We ran transition-state theory on r2SCAN+rVV10 on the reaction Hf-O + H2S → Hf-SH + H-O of one molecule with one Hf-O bond in amorphous-phase HfSiO$_4$ (at one Hf–O–Hf linkage of 107°, 1.97 Å breaking bond selected for a low-energy final state, target Hf bonded to 6 O, leaving O to 2 Hf) (remark: not checked against measurements; a learned potential made the glass; other bonds change too; the search is unsure in glasses with a metal; the attacked bond doesn't fully break; no tunnelling or back reaction) and found that its log10 of the reaction rate per bond in s⁻¹ at 400 °C, in equilibrium with the gas at 1 bar is 5.3 and its log10 of the reaction rate per bond in s⁻¹ at 900 °C, in equilibrium with the gas at 1 bar is 5.0.